{"formula": "tetragonal Co5Ta4(100) surface", "sg": "I4/mmm, no. 139", "case": "16.0 Å film", "xc": "hybrid DFT (HSE06)", "density of states within about 0.2 eV of the Fermi energy [states/eV per atom]": 0.561}
{"formula": "monoclinic Ir6MoTa5", "sg": "Cm, no. 8", "case": "middle pair", "xc": "hybrid DFT (HSE06)", "density of states within about 0.4 eV of the Fermi energy [states/eV per atom]": 0.542}
{"formula": "hexagonal GeSb4Te7", "sg": "P-3m1", "case": "Tl substituting for Ge, 1 in 4", "xc": "HLE17", "theoretical max. energy gap near EF [eV]": 0.458, "theoretical energy separation between the highest filled and lowest empty states [eV]": 0.000, "experimental value": "GeSb4Te7 (amorphous): optical gap 0.5 eV (film, optical transmission)"}
{"formula": "hexagonal Y5Ge3C", "sg": "P63/mcm, no. 193", "case": "Sn(Ge) center, 16.7% Sn", "xc": "DFT (r2SCAN)", "cell length a [Å]": 8.548, "unit-cell parameter c [Å]": 6.520, "average distance from the dopant site to its 7 nearest neighbors [Å]": 3.165, "relative change in volume per atom [%]": 2.189}
{"formula": "orthorhombic GaSF", "sg": "Pnnm, no. 58", "case": "atomically thin sheet, 1 layer", "xc": "DFT (r2SCAN)", "hole eff. mass (directional harmonic avg.) [mₑ]": 0.582}
{"formula": "tetragonal Cu3TiS4", "sg": "I-42m, no. 121", "case": "V(Ti)^0 center, 32-atom cell, from the pure elements", "xc": "DFT (PBEsol)", "E_form [eV]": 5.44}
{"formula": "Ba2InGa7", "sg": "P-4m2", "case": "neutral O interstitial, 30-atom cell", "xc": "hybrid DFT (HSE06)", "density of states within about 0.4 eV of the Fermi energy [states/eV per atom]": 0.216}
{"formula": "Cu3AsS4", "sg": "P-43m", "case": "Te substituting for S, 1 in 16", "xc": "r2SCAN-L", "density of states within about 0.4 eV of the Fermi energy [states/eV per atom]": 0.420}